## TlNa2CuO2 (I4mm)
TASK results
direction-averaged hole mass m_h (harmonic mean): 0.438 m_e

## RhAl3 (#194), fixed CoAl3 cell
DFT-PBEsol results
calculated band gap E_g: 0.00 eV